With DFT-r2SCAN, we obtain for ZrTiC (R3m) a density of 5.51 g/cm³, an energy above competing phases of 61 meV/atom, a cohesive energy of 6.68 eV/atom and a states at Fermi level of 0.59 per eV per atom. With r²SCAN+rVV10, we obtain for Bi$_3$Pt$_2$Se (P$\bar{3}$m1) a density of 11.98 g/cm³, an energy above competing phases of 47 meV/atom, a cohesive energy of 4.05 eV/atom and a states at Fermi level of 0.38 per eV per atom. With HSEsol, we obtain for Sn$_6$MnLa$_{17}$O$_{36}$ (P1) a density of 6.14 g/cm³ and an energy above competing phases of 120 meV/atom. With DFT-r2SCAN, we obtain for InPtMg (F$\bar{4}$3m) a density of 8.81 g/cm³, an energy above competing phases of 14 meV/atom, a cohesive energy of 3.94 eV/atom and a states at Fermi level of 0.43 per eV per atom. With DFT-r2SCAN, we obtain for AgLaSrS$_3$ (Pnma) a density of 4.97 g/cm³, an energy above competing phases of 19 meV/atom and a cohesive energy of 4.80 eV/atom. With DFT-PBEsol, we obtain for Ta$_2$ZrN (P4/nmm) a density of 12.88 g/cm³, an energy above competing phases of 31 meV/atom and a states at Fermi level of 0.63 per eV per atom. With r²SCAN+rVV10, we obtain for Y2SnTe (P4/mmm) a density of 5.98 g/cm³, an energy above competing phases of 19 meV/atom, a cohesive energy of 4.94 eV/atom and a states at Fermi level of 0.24 per eV per atom. Calculations on AlNi$_6$Si (P4/mmm) with DFT-r2SCAN yield a density of 7.92 g/cm³, an energy above competing phases of -1 meV/atom, a cohesive energy of 4.95 eV/atom and a states at Fermi level of 0.66 per eV per atom.